When CaGaZn (space group #194) is calculated with r2SCAN, the density of states at the Fermi level is 0.41 per eV per atom.
We ran r2SCAN on Ti2RhPt (space group C2/m) and found that its density of states at the Fermi level is 0.77 per eV per atom.
When Ti4Cu3Au (space group P4mm) is calculated with r2SCAN, the density of states at the Fermi level is 0.55 per eV per atom.
When Eu2ZnSi2O7 (space group P-421m) is calculated with r2SCAN, the density of states at the Fermi level is 0.051 per eV per atom.
When Pd$_5$PtZr$_2$ (space group #55) is calculated with r2SCAN, the density of states at the Fermi level is 0.23 per eV per atom.
We ran r2SCAN on Ra2PtScO6 (space group Fm-3m) and found that its density of states at the Fermi level is 0.50 per eV per atom.
We ran r2SCAN on Ba2MgAu4In3 (space group P-4m2) and found that its density of states at the Fermi level is 0.67 per eV per atom.
We ran r2SCAN+rVV10 on Rb2MnU2S6 (space group C2/m) and found that its density of states at the Fermi level is 0.20 per eV per atom.